First-principles data

Formula, Symmetry, Method, Remark, Formation energy referenced to the C2/m phases of Hf2ZrS2Se4 and Hf2ZrS2Te4 [meV per atom]
ZrHf2S2Te2Se2, "C2/m, #12", HSE06+D3(BJ), doubtful: it includes the strain energy of another functional's geometry, 2.810